First-principles data

* near-interfacial C-site Si in the SiO2/4H-SiC(11-20) system, 0.3 Å into the 4H-SiC from interface 2, at a site bonded to 1 O + 3 Si: HSE06 (remark: one site in one model; its depth differs with its charge) total spin magnetic moment (q = -1) 1 Bohr magnetons, d(Si–O), shortest bond of the Si atom, q = -1 1.602 Å, IAO atomic charge of Si for the defect in charge state -1 1.00 e, highest Hirshfeld atomic spin density, on Si, q = -1 0.32 Bohr magnetons
* V_O with 2 added F near the a-SiO2/a-InGaZnO4 interface, 1.6 Å into the a-SiO2 from interface 1: HSE06 (remark: one site in one model) total spin magnetic moment (q = 0) 0.00 Bohr magnetons